Computed values

r2SCAN+rVV10 gives the band of the bend of OH bonded to Si (mixed with the Si-O stretch of OH bonded to Si; the lower in wavenumber of 2 such; 2 modes per cell) at the reacting site after the step Hf-O-H* + AlMe3 → Hf-O-AlMe2* + CH4 (earlier: HfCl4 binds at O-H and loses Cl as HCl, then H2O replaces the grafted group's Cl with OH, releasing HCl (three times)) on α-cristobalite SiO2(101) with 4.9 single silanols per nm² (1.6 nm² cell) (remark: not checked against measurements; the product may have lower forms) an IR intensity per cell with the field normal to the surface of 75 km/mol.